Calculated properties

| Formula | Space group | Functional | Remark | PbMg2I6–PbMg2Br6 mixing energy (R3m endmembers as reference) [meV atom⁻¹] |
|---|---|---|---|---|
| Mg4Pb2I11Br | No. 6 | TPSS | doubtful: it includes the strain energy of another functional's geometry | 1.138 |